RbScI3 (space group P63/mmc)
functional: r2SCAN+rVV10
volume: 38.3 Å³ per atom

Ho2LuScS6 (space group R3)
functional: r2SCAN+rVV10
energy of formation: -2.32 eV per atom